Calculated properties

Pt8Ti in I4/mmm, #139, lithium-for-platinum substitution (Li_Pt) (next to 11 Pt and 1 Ti), doped with 12.5% lithium by LDA → N(E) within ~0.4 eV of E_F 0.725 states/eV per atom
RhZn2Ga in P63/mmc, (0001) surface, 7.9 Å film by LDA → WF 4.53 eV